First-principles data

When the Ti-H pair (Ti on Ir's site and interstitial H) in Ir (Fm-3m) (108-site supercell) is calculated with r²SCAN (remark: not checked against measurements), the binding energy E_b in the most energetically favorable arrangement identified (positive values indicate attraction) is 0.164 eV. When the third intermediate in the aqueous cleavage of the Si-N bond of SiF3-NHSi(CH3)3 (a cluster model of SiCN) by acid hydrolysis with H3O⁺ (3 further explicit waters, etchant at 1 mol/L, associative path; at this point: adduct) is calculated with ωB97M-V/SMD//B3LYP-D4, the Wiberg bond order between the central Si and the leaving N is 0.48, the IAO atomic charge at the Si centre is 2.01 e, the IAO charge q(N) of the leaving atom is -0.93 e and the Wiberg bond index (WBI) for the new Si-O bond is 0.69. We ran DD-PBE0 on HSE06 geometries on a Si_Ge-V_O pair in rutile germanium dioxide (charge +1, spin 1/2, about C2v symmetry, nucleus: Ge with 6 O at 1.87 to 1.91 Å, 3.42 Å from the atom with the most spin, mean of 4 alike) (remark: this charge is never the stable one) and found that its ⁷³Ge quadrupolar coupling constant is 17.5 MHz and its local spin population from Voronoi analysis is 0.004 electrons. When a B_N center in zincblende boron nitride (charge 0, spin 1, about Cs symmetry, nucleus: B with 3 N at 1.55 to 1.58 Å and 1 B at 1.59 Å, 1.59 Å from the atom with the most spin) is calculated with r²SCAN on HSE06 geometries (remark: the ground state is unsure; in a test radical the isotropic part was over 25% off the all-electron value), the a_iso(¹¹B) is -8.50 MHz and the axial part b of the boron-11 hyperfine tensor (where A∥ = a + 2b) is 2.27 MHz. We ran r²SCAN on one F atom captured by the C monovacancy in hexagonal tungsten carbide (WC) (No. 187) (F adjacent to 6 W and 8 C) and found that its partial charge on fluorine from Bader analysis is -0.79 e and its QTAIM atomic basin volume of F is 8.0 Å^3. When the reaction Ru(dmbd)(CO)3* → Ru(CO)3* + dmbd* on Al-terminated RuAl(100) precovered with 22.3 Ru per nm² (1.61 nm² cell, dmbd: 2,3-dimethylbutadiene) is calculated with rev-vdW-DF2 (remark: this method missed its lab check on clean surfaces' barriers; the surface itself rearranges; the layer rearranges into a higher form than its reference, and a lower one may exist; the search may have missed a lower arrangement of the layer; no saddle was found on the path; it binds differently on the clean surface; the clean surface's value is doubtful), the shift in the gas-referenced energy maximum of the proposed path relative to the clean surface is -4.42 eV. When an O atom (bonded to 2 In and 2 Zn; 3.35 Å from the defect) at an O vacancy holding one H (charge +1; as H on metal; the missing O was bonded to 3 In; nearest metals In at 2.1 Å, In at 2.2 Å, In at 2.6 Å, Ga at 2.7 Å and Ga at 3.2 Å) in amorphous InGaZnO_x (In/Ga/Zn molar ratio 2/1/3) is calculated with HSE06 on r²SCAN geometries (remark: such values missed their lab check; a learned potential made the glass), the ¹⁷O quadrupolar coupling constant C_Q is -1.80 MHz. We ran TASK on an As dangling bond (backed by two Ga and one As) with O in place of the As near the interface of Al2O3 on As-terminated GaAs(001) (1.2 Å into the GaAs from interface 2, the lower As-terminated (001) face of GaAs against Al2O3) (remark: one site in one model; one charge is only metastable; the defect moves or rebonds away from this site; the same calculation in HSE06 missed its lab check) and found that its E(+2/+1) − E_V, with E_V of GaAs is -0.62 eV and its E(+1/-1) − E_V, with E_V of GaAs is -0.07 eV.